First-principles data

crystal & symmetry & system & theory & remark & result \\
\hline
Al1 Nb3 & #223 & substrate-free layer, 1.09 nm thick, parallel to the (111) plane, 15 atomic layers, Al-terminated on both sides, T = 300 K, transport along [10-1] & RPBE on rescaled r2SCAN geometries & not checked against measurements & ballistic conductance per width (Fermi level shifted by -0.2 eV) 3.78 G₀/nm; ballistic conductance per width (Fermi level shifted by -0.1 eV) 3.48 G₀/nm; ballistic conductance per width (Fermi level shifted by +0.1 eV) 2.85 G₀/nm; ballistic conductance per width (Fermi level shifted by +0.2 eV) 2.62 G₀/nm \\
Ti & #194 & substrate-free layer, 0.93 nm thick, parallel to the (0001) plane, 4-layer slab at 300 K, current in the [1-100] direction & PBEsol on rescaled r2SCAN geometries & not checked against measurements; the relaxation wasn't fully converged; functionals differ widely on its moments & ballistic conductance per width (Fermi level shifted by -0.2 eV) 10.8 G₀/nm; ballistic conductance per width (Fermi level shifted by -0.1 eV) 11.5 G₀/nm; ballistic conductance per width (Fermi level shifted by +0.1 eV) 11.6 G₀/nm; ballistic conductance per width (Fermi level shifted by +0.2 eV) 11.9 G₀/nm \\
Al1 Cu3 & #59 & substrate-free layer, 1.26 nm thick, parallel to the (100) plane, 6-layer slab (a shorter than b), T = 300 K, transport along [001] & PBEsol on rescaled r2SCAN geometries & not checked against measurements & ballistic conductance per width 14.5 G₀/nm; ballistic conductance per cross-sectional area 0.895 ×10¹⁵ S/m²; ratio to the bulk's ballistic conductance per area 0.935; ratio to the bulk's conductivity (at the same constant relaxation time) 0.850 \\
Co1 Si1 & #198 & substrate-free layer, 0.76 nm thick, parallel to the (111) plane, non-symmetric slab of 12 atomic layers, top terminated by Co at 0.71 Å above the next Si plane, ordered O adsorbate layer at 3 atoms/nm² on that face, 300 K, conduction along [1-21] & RPBE on rescaled r2SCAN geometries & not checked against measurements; functionals differ widely on its moments & ballistic conductance per width 1.80 G₀/nm; ballistic conductance per cross-sectional area 0.181 ×10¹⁵ S/m²; ratio to the bulk's ballistic conductance per area 2.38; ratio to the bulk's conductivity (at the same constant relaxation time) 1.77; share of the ballistic conductance in the majority spin channel 49 %; ratio to the clean film's ballistic conductance (along the same crystal direction) 0.680 \\
Al3 Pd2 & #164 & substrate-free layer, 0.8 nm thick, parallel to the (10-10) plane, 7 atomic layers, Al-terminated on both sides, T = 300 K, transport along [0001] & RPBE on rescaled r2SCAN geometries & not checked against measurements & ballistic conductance per width (Fermi level shifted by -0.2 eV) 3.69 G₀/nm; ballistic conductance per width (Fermi level shifted by -0.1 eV) 3.53 G₀/nm; ballistic conductance per width (Fermi level shifted by +0.1 eV) 3.22 G₀/nm; ballistic conductance per width (Fermi level shifted by +0.2 eV) 3.19 G₀/nm \\
Hf1 N1 & #225 & substrate-free layer, 1.75 nm thick, parallel to the (110) plane, 11-layer slab at 300 K, current in the [1-10] direction & RPBE on rescaled r2SCAN geometries & not checked against measurements & ballistic conductance per width 19.3 G₀/nm; ballistic conductance per cross-sectional area 0.845 ×10¹⁵ S/m²; ratio to the bulk's ballistic conductance per area 0.747; ratio to the bulk's conductivity (at the same constant relaxation time) 0.506; share of the ballistic conductance in the majority spin channel 54 % \\
Ni2Si & Pnma & free-standing 1.05 nm thick (001) film, 18 atomic layers, both faces Ni-terminated and cut 0.64 Å above the next Si layer, 300 K, current along [100] & PBEsol on rescaled r2SCAN geometries & not checked against measurements & ballistic conductance per width 5.84 G₀/nm; ballistic conductance per cross-sectional area 0.431 ×10¹⁵ S/m²; ratio to the bulk's ballistic conductance per area 0.628; ratio to the bulk's conductivity (at the same constant relaxation time) 0.469 \\
Al3 Pt2 & #164 & substrate-free layer, 1.04 nm thick, parallel to the (0001) plane, slab of 10 atomic planes cleaved to leave Al 0.97 Å above the underlying Pt plane on each face, conduction along [11-20] at 300 K & PBEsol on rescaled r2SCAN geometries & not checked against measurements & ballistic conductance per width 6.18 G₀/nm; ballistic conductance per cross-sectional area 0.462 ×10¹⁵ S/m²; ratio to the bulk's ballistic conductance per area 0.952; ratio to the bulk's conductivity (at the same constant relaxation time) 0.931 \\